Computed values

a-Ta₂O₅ (4.7 OH/nm²), tetrakis(tert-butoxo)hafnium adsorbed, A = 1.27 nm² per cell
functional: rev-vdW-DF2//r²SCAN+rVV10
remark: not checked against measurements; crowded by its periodic images; one patch of a glass that a learned potential made; the slab has a lower form
energy change on adsorption of the intact molecule (negative if bound): -2.02 eV